formula & symmetry & case & functional & remark & vertical emission energy if radiative (electron capture at charge +3) [eV] & vertical photoionization energy (hole release from charge +3) [eV] \\
\hline
β-Si3N4 & P63/m & interstitial C, net spin 1 μB at charge +3 and 0 μB at charge +2, in a metastable form at charge +2 & DD-r2SCAN & such values missed their lab check & 4.08 & 2.87 \\